DFT results

Q: What does DFT-PBEsol give for Sr incorporated on the K sublattice in tetragonal K2CuNiF6 (I4/mmm, tetragonal) (site fraction 1/6)?
A: The ΔE_sub is -2.86 eV.

Q: What does MACE-MPA-0 (machine-learned potential) give for monoclinic LiRuO3 (P2_1/m, monoclinic) (remark: doubtful: it relaxed to a cell whose proportions differ from the given one's by over 8%)?
A: The volume is 12.6 Å3/atom.

Task: estimate the DFT-r2SCAN result for orthorhombic Ba2Au2Sn(100) surface (Immm, orthorhombic) (7.1-Å-thick slab).
Answer: electron work function 2.68 eV

Task: estimate the DFT-r2SCAN result for orthorhombic TiTa5NiPt (Pmm2, orthorhombic).
Answer: volume 16.5 Å3/atom

Q: What does r²SCAN+SOC give for a neutral Sc vacancy in rhombohedral ScPt4Al3 (R-3m, rhombohedral) (supercell size: 32 atoms, reference: pure elements) (remark: doubtful: it includes the strain energy of another functional's geometry)?
A: The formation energy is 4.16 eV.

Task: estimate the PET-OMat-S (machine-learned potential) result for monoclinic W2Pt4Ni3(100) surface (C2/m, monoclinic) (8.1-Å-thick slab).
Answer: E_surf 2.69 J/m²

Task: estimate the r²SCAN+rVV10 result for trigonal TiMo3Se2Te6 (P3m1, trigonal).
Answer: mean density of states in a window of roughly ±0.4 eV centred on EF 0.236 states/eV per atom

Task: estimate the r²SCAN+rVV10 result for orthorhombic CrRh5(010) surface (Cmmm, orthorhombic) (5.6-Å-thick slab).
Answer: calculated energy gap 0.00 eV

Task: estimate the HISS result for Ge incorporated on the As sublattice (site 1 of 2) in tetragonal ordered Ca4As2.5P0.5 (I-4, tetragonal) (site fraction 1/10).
Answer: mean density of states in a window of roughly ±0.4 eV centred on EF 0.265 states/eV per atom

Q: What does PET-OMAD-S (machine-learned potential) give for Ir2Sb2SeS (P21)?
A: The incompressibility is 142 GPa.

Q: What does DFT-PBEsol give for tetragonal FeCoPd4(101) surface (P4/mmm, tetragonal) (10.5-Å-thick slab)?
A: The total magnetic moment per atom is 1.08 μB/atom.

Q: What does DFT (LDA) give for Zn substituting for Al (site 1 of 4) in NiCu3Al2 (P3m1) (25% Zn)?
A: The mean density of states in a window of roughly ±0.4 eV centred on EF is 0.508 states/eV per atom, the net spin magnetization integrated over the cell is 0.001 μ_B and the maximum local spin moment is 0.001 μ_B.

Task: estimate the DFT-HSE06 result for tetragonal KLi2SbSe4(100) surface (I-42m, tetragonal) (7.0-Å-thick slab).
Answer: E_surf 0.19 J/m²

Task: estimate the DFT (LDA) result for the (010) surface of MnFeGe (Pmmn) (7.5 Å film).
Answer: total magnetic moment per atom 1.73 μB/atom

Q: What does DFT-r2SCAN give for a sheet of ZrSnS2Se2 (Cm) (1 layer) (remark: doubtful: it includes the strain energy of another functional's geometry)?
A: The formation energy is -1.01 eV per atom.

Task: estimate the DFT-HSE06 result for a film with its surfaces parallel to the (101) planes of CaCl2 (≈14-Å-thick layer).
Answer: electron affinity (EA) 1.76 eV

Task: estimate the DFT-HSE06 result for the (110) surface of V3W6Cr2 (C2/m) (4.2 Å film) (remark: doubtful: it includes the strain energy of another functional's geometry).
Answer: E_surf 3.51 J/m²

Q: What does DFT-r2SCAN give for hexagonal TaNbIrAl3 (P6_3mc, hexagonal)?
A: The mean density of states in a window of roughly ±0.4 eV centred on EF is 0.507 states/eV per atom and the ΔH_mix relative to Ta2IrAl3 (P63/mmc) and Nb2IrAl3 (P63/mmc) is 1.256 meV atom⁻¹.

Q: What does r²SCAN+D3(BJ)-ATM give for monoclinic SrSnS2(100) surface (P2_1/m, monoclinic) (12.6-Å-thick slab)?
A: The E_surf is 0.53 J/m².

Task: estimate the DFT-r2SCAN result for orthorhombic Ag3AsSe4(100) surface (Pmn2_1, orthorhombic) (11.9-Å-thick slab).
Answer: mean NN distance 2.460 Å, z_max − z_min of the slab's atomic positions 11.54 Å and shortest interatomic distance d_min 2.341 Å

Q: What does HISS give for the (010) surface of LuBiO4 (P2/c) (10.8 Å film) (remark: doubtful: the cells may differ in a second way, such as a distortion that only some of them made, so their differences needn't come from the stated change)?
A: The calculated minimum direct band gap is 3.326 eV.

Q: What does r²SCAN+D3(BJ) give for a neutral Hf vacancy (site 3 of 3) in monoclinic Hf3VS8 (P2/m, monoclinic) (supercell size: 24 atoms, reference: pure elements)?
A: The formation energy is 8.47 eV.

Task: estimate the DFT-PBEsol result for a film with its surfaces parallel to the (11-20) planes of ScInAl (thickness ≈ 14 Å, Mg substituted for the outermost Al).
Answer: mean NN distance 2.838 Å, out-of-plane distance between the outermost atoms 12.68 Å and nearest-neighbor distance between a substituted site and the rest of the film 2.879 Å

Task: estimate the DFT-HSE06 result for a (110) film of PdCu4Zn5 (about 8 Å thick, with Al for the outermost Zn) (remark: doubtful).
Answer: electron work function 4.71 eV

Task: estimate the DFT-HSE06 result for Ga substituting for Sn (3-fold site) in Sn3O4 (P21/c) (1 in 12) (remark: doubtful: differences from other cells or methods may come from unequal k-meshes, smearings or other settings).
Answer: maximum local spin moment 0.087 μ_B

Task: estimate the BEEF-vdW result for WPO4F (C2/c).
Answer: mean density of states in a window of roughly ±0.4 eV centred on EF 0.710 states/eV per atom

Task: estimate the DFT-PBEsol result for tetragonal Pt2AuGa2(100) surface (P4/mbm, tetragonal) (11.1-Å-thick slab).
Answer: calculated energy gap 0.00 eV

Task: estimate the DFT-PBEsol result for C incorporated on the N sublattice (site 2 of 5) in rhombohedral AlN (R3m, rhombohedral) (site fraction 1/35).
Answer: net spin magnetization integrated over the cell 1.002 μ_B and maximum local spin moment 0.271 μ_B

Task: estimate the DFT-PBEsol result for Ta incorporated on the Ti sublattice in tetragonal ordered MgZr0.5Ti0.5O3 (P4mm, tetragonal) (site fraction 1/4) (remark: doubtful: the moment doesn't fit the electron count, so bands are partly filled on this k-mesh).
Answer: net spin magnetization integrated over the cell 0.778 μ_B and maximum local spin moment 0.170 μ_B

Q: What does DFT-PBEsol give for a neutral La vacancy (site 2 of 3) in trigonal La3Y2LuO9 (P3m1, trigonal) (supercell size: 30 atoms, reference: pure elements)?
A: The formation energy is 11.34 eV.

Q: What does r²SCAN+rVV10 give for K incorporated on the Na sublattice in monoclinic Na2ThAg2Se4 (C2/m, monoclinic) (site fraction 1/8)?
A: The calculated widest DOS gap near the Fermi level EF is 1.466 eV and the calculated electronic gap between occupied and empty levels is 1.466 eV.

Task: estimate the DFT-PBEsol result for tetragonal Ga2Mg5Bi (I4/mmm, tetragonal) (remark: doubtful).
Answer: mean density of states in a window of roughly ±0.4 eV centred on EF 0.333 states/eV per atom and ΔH_mix relative to GaBi3 (Pm-3m) and GaMg3 (Pm-3m) -49.86 meV atom⁻¹